Task: estimate the AM05 result for TaMoN2 (Imm2).
Answer: density of states within about 0.2 eV of the Fermi level 0.348 states/eV per atom and mean Fermi velocity 5.014 10⁵ m/s

Q: What does PBE+D3(BJ) give for antimony trisulfide (R-3m, #166) (-0.75% biaxial strain in the (0001) plane)?
A: The computed band gap is 0.2 eV.
Measurements on unstrained Sb2S3 (orthorhombic) find a band gap of 1.7 eV (0 K, approximate).

Q: What does SevenNet-l3i5 (machine-learned potential) give for LiRh (P-6m2, #187) (-3% biaxial strain in the (0001) plane)?
A: The volume is 13 Å³/atom.

Task: estimate the SevenNet-l3i5 (machine-learned potential) result for Zr2TiVC4 (Pmmm, #47) (+3% uniaxial strain along [100]).
Answer: volume 12 Å³/atom

Q: What does GGA-PBEsol give for an atomically thin sheet of TeMoO6 (+3% biaxial strain in its plane) (remark: doubtful)?
A: The shortest distance from Te to its first shell of neighbours is 1.765 Å and the longest distance from Te to its first shell of neighbours is 2.031 Å.

Task: estimate the optB88-vdW result for CaHfTa2O8 (P2, #3).
Answer: computed band gap 4.0 eV

Task: estimate the PBE0 result for RbKBrI (P4/mmm) (+3.6% biaxial strain in the (001) plane, other dimensions held).
Answer: computed band gap 5.6 eV

Task: estimate the vdW-DF-C09 result for NbWS4 (P-6m2, #187) (-0.8% biaxial strain in the (0001) plane).
Answer: volume 18 Å³/atom

Q: What does GGA-PBE give for zinc-blende aluminum arsenide (+1% biaxial strain in the (111) plane)?
A: The energy relative to the unstrained cell is 2.167 meV/atom and the mean in-plane stress, positive in tension is 1.461 GPa.

Task: estimate the GGA-PBEsol result for CdZn3S4 (Pm) (-2.4% biaxial strain in the (100) plane, other dimensions held).
Answer: lowest optical phonon at the zone centre (negative if imaginary) 43.80 cm⁻¹, mean electronic relative permittivity 6.101 and long-wavelength refractive index (mean over directions) 2.470

Task: estimate the rev-vdW-DF2 result for Ge3Ga2Te6 (R3m) (+3% biaxial strain in the (0001) plane).
Answer: volume 28 Å³/atom

Task: estimate the GGA-PBE result for V4AlSe8 (F-43m, #216).
Answer: density 5.351 g/cm³, mean distance to the nearest neighbour 2.430 Å, lattice constant a 10.23 Å and mean distance from the Se site to its first shell of neighbours 2.546 Å